ωB97M-V//ωB97X-D3(BJ) run on the gas-phase ion-pair formation e⁻ + SiHFI → SiFI⁺ + H⁻ + e⁻ (remark: not checked against measurements) finished: thermodynamic threshold energy at 0 K = 10.51 eV
r²SCAN-D4//ωB97X-D3(BJ) run on gas-phase dissociative electron attachment e⁻ + Fe(acac)2 → Fe(acac) + acac⁻, acac: acetylacetonato (remark: not checked against measurements; a ground state's spin is unsure) finished: thermodynamic threshold energy at 0 K = 2.20 eV
ωB97M-V//ωB97X-D3(BJ) run on gas-phase DI process e⁻ + Ga(OH)2 → 2e⁻ + Ga(OH)⁺ + OH (remark: not checked against measurements) finished: thermodynamic threshold energy at 0 K = 11.68 eV
PBE0-D3(BJ)//ωB97X-D3(BJ) run on gas-phase DI process e⁻ + MnI(CO)3 → 2e⁻ + MnI(CO)2⁺ + CO (remark: not checked against measurements; a ground state's spin is unsure) finished: thermodynamic threshold energy at 0 K = 7.86 eV